Calculated properties

compound; case; method; remark; result
Mo(110) (clean surface); "reaction MoO2Br2 → MoO2Br* + Br* at a full inhibitor layer of acetylacetone (enol) (bound by Hacac → C5H7O2* + ½ H2; 3.3 per nm²), 1.54 nm² cell"; rev-vdW-DF2//r2SCAN+rVV10; "not checked against measurements; the inhibitors move aside, over an unknown barrier"; reaction energy to the adsorbed products, relative to the separated reactants -0.95 eV
the reaction CH3OH* → CH2OH* + H* on Ru(0001); -; r2SCAN+rVV10//rev-vdW-DF2; not checked against measurements; reaction energy at infinite separation of the adsorbed species -0.35 eV
decomposition of surface-bound NH2N to surface-bound NHN and hydrogen adatom on Rh(111); -; r2SCAN+rVV10//rev-vdW-DF2; "not checked against measurements; the slab's lower magnetic state isn't used"; reaction energy at infinite separation of the adsorbed species 0.08 eV
the reaction Ti(NH)F* → TiF* + NH* on N/Ti-terminated TiN(100); -; optB88-vdW//rev-vdW-DF2; this method puts whole depositions too far uphill; reaction energy at infinite separation of the adsorbed species 2.37 eV